DFT results

* hexagonal Ru [P6_3/mmc], in shear on (0001) along [1-100], other stresses relaxed: RPBE τ_true(γ = 17.5%) 8.64 GPa
* a-SiO2 slab with 4.1 surface OH per nm², reaction [C7H17NO2Si]H* + HfCl4 → [C7H17NO2Si]HfCl3* + HCl at a full inhibitor layer of (3-aminopropyl)triethoxysilane (bound by APTES + H* → SiC7H18NO2* + C2H6O; 1.4 per nm²), 1.45 nm² cell, gas at 10 Pa: transition-state theory on rev-vdW-DF2//r2SCAN+rVV10 (remark: not checked against measurements; from a constrained structure, not a true saddle; one patch of a glass that a learned potential made; the products lie above the transition state; the slab has a lower form; with estimated vibrations) log10 of the site-normalized net reaction rate in s⁻¹ at 150 °C, with competing channels neglected -4.8, log10 of the site-normalized net reaction rate in s⁻¹ at 250 °C, with competing channels neglected -3.7, log10 of the site-normalized net reaction rate in s⁻¹ at 350 °C, with competing channels neglected -3.1
* otherwise saturated H/Si(110) surface, reaction GeH3SiH3(g) → GeH3* + SiH3* (dissociative adsorption) at two bonded surface atoms (bare Si and bare Si), 1.25 nm² cell: r2SCAN+rVV10 (remark: so low a frequency is only rough) lower bound on the magnitude of the unstable-mode frequency at the transition state 127 cm⁻¹
* O3 adsorbed on single-layer MoS2 without a substrate, coverage 0.72 per nm², reacted: split into O (on S) and O2 (unbound), 1 O-O bond opened: RPBE-D3//r2SCAN+rVV10 (remark: not checked against measurements; other products may be lower) ΔE_ads, reactive, from the gas phase (exothermic < 0) -2.07 eV
* amorphous HfO2 between TiN(001) electrodes with 5.2 more O per nm², O atom (bonded to 3 Hf at 2.04 to 2.18 Å; 2.5 Å from the defect's centre; 4.4 Å into the amorphous HfO2 from the electrode's outer plane) at interstitial O (4.3 Å into the amorphous HfO2 from the electrode's outer plane) in a stack: r2SCAN ΔSCF (remark: atoms' shifts narrowly missed their lab check; one small model of the interface; the stack has a lower, rebuilt form; includes a wider rearrangement of the stack; atoms move off their sites) O 1s binding energy shift with respect to the same atom without the defect -0.78 eV
* cubic magnesium oxide MgO [Fm-3m], substitutional erbium impurity at the magnesium site, charge +1, no free-carrier scattering, 1e20 defects/cm³: r2SCAN + T-matrix and Boltzmann transport (remark: this method missed its lab check on dopants that give free carriers) lattice thermal conductivity at room temperature with defect scattering from the mass difference only 42.2 W/(m K)
* the gas-phase reaction AlH(CH3)2 → Al(CH2)(CH3) + H2: CCSD(T)//PBE0-D3(BJ) (remark: not checked against measurements) Δ_rH(298 K) 267.4 kJ mol⁻¹
* amorphous ternary oxide containing indium and gallium in a mole ratio of 3 to 1, O atom (bonded to 2 In and 1 Ga at 1.85 to 2.13 Å), defect-free, quenched sample 3: LAK on r2SCAN geometries (remark: such values missed their lab check; a learned potential made the glass) oxygen-17 quadrupolar coupling C_Q 3.43 MHz
* amorphous ternary oxide containing indium and zinc in a mole ratio of 1 to 1, Zn atom (bonded to 5 O at 1.93 to 2.27 Å), defect-free, quenched sample 3: HSE06 on r2SCAN geometries (remark: such values missed their lab check; a learned potential made the glass) C_Q(⁶⁷Zn) -10.4 MHz
* dipolar dissociation (DD) channel e⁻ + IrCl4 → Cl⁻ + [IrCl3]⁺ + e⁻ (gas phase): B2GP-PLYP-D3(BJ)//ωB97X-D3(BJ) (remark: not checked against measurements; a ground state's spin is unsure) E_th (thermochemical, 0 K) 8.01 eV
* gas-phase reaction Ga(iBu)3 → Ga(iBu)2 + iBu: a collision-limit estimate on ωB97M-V//PBE0-D3(BJ) (remark: not checked against measurements) upper-bound log10 k(p→∞) at 200 °C, with k in s⁻¹ -12.3, upper-bound log10 k(p→∞) at 300 °C, with k in s⁻¹ -6.3, upper-bound log10 k(p→∞) at 400 °C, with k in s⁻¹ -2.1
* gas-phase reaction B(OtBu)3 → B(OH)(OtBu)2 + Me2C=CH2: PBE0-D3(BJ) (remark: not checked against measurements) ΔH_rxn at 298 K 61.1 kJ mol⁻¹, entropy change of the reaction at 298 K and 1 bar 198 J/(mol K)
* gas-phase dissociative electron attachment e⁻ + HSCH2CH2SH → CH2CH2SH⁻ (as loosely held pieces) + SH, parent molecule: 1,2-ethanedithiol: CCSD(T)//ωB97X-D3(BJ) (remark: not checked against measurements) E_th (thermochemical, 0 K) 1.00 eV
* Pd2Si [P-62m], stoichiometric crystal: r2SCAN + transition-state theory with r2SCAN vibrations (remark: this method missed its lab check on diffusion in compounds; the vibrations may not be converged with the k-points; the crystal distorts easily, so it may depend on the cell; may be far off, as the crystal is nearly unstable; a lower path may exist) log10 of the mass-transport (not tracer) diffusion coefficient of whole formula units in cm²/s at 100 °C along the c axis -27.3, log10 of the mass-transport (not tracer) diffusion coefficient of whole formula units in cm²/s at 300 °C along the c axis -19.1, log10 of the mass-transport (not tracer) diffusion coefficient of whole formula units in cm²/s at 400 °C along the c axis -16.9, D_0 for net transport of whole formula units (not tracer), ∥ c 7e-05 cm²/s
* O vacancy with 2 added H atoms near the amorphous Al2O3/amorphous InGaZn4O7 interface, 0.1 Å into the amorphous Al2O3 from interface 1: r²SCAN (remark: one site in one model; a nearby site is lower; a lower state of another sort isn't counted; a lower structure may be missing; the passivant doesn't stay bonded at the defect; not checked against measurements) binding energy (positive if bound) relative to 2 separate atoms of interstitial H 4.5 Å into the amorphous Al2O3, Fermi level at the VBM of amorphous InGaZn4O7 -1.87 eV, BE (positive if bound) vs. 2 separate interstitial H 4.5 Å into a-Al2O3, E_F at the a-InGaZn4O7 gap centre -1.87 eV
* a free-standing (011) film of 4 cation layers cut from polar orthorhombic (Pca21) HfO2, polar axis c, with 1 × (OH⁻ added on the positive face and H⁺ added on the negative face) per 37 Å² cell: PBEsol on r2SCAN+rVV10 geometries (remark: not checked against measurements) specific surface energy (mean of both faces, relative to the crystal and free H2O at 0 K) 1.04 J m-2, E_form from bulk monoclinic P21/c and free molecular H2O at 0 K 665.0 meV per cation, bulk energy of the parent phase with respect to monoclinic P21/c bulk 60.0 meV per cation, total-energy change per pair of compensating surface charges, relative to the bare film, with H2O consumed (negative if favored) -3.259 eV